Computed values

- CeEr3S6 (P21/m): r2SCAN meta-GGA net moment without the 4f moments of Er 1 μB per formula unit, magnetisation without the 4f moments of Er 0.050 T
- CeErTe3 (Cmcm): r2SCAN+rVV10 net moment without the 4f moments of Er 0.00 μB per formula unit
- LiEuErS3 (C2/m): r2SCAN meta-GGA net moment without the 4f moments of Er 0.00 μB per formula unit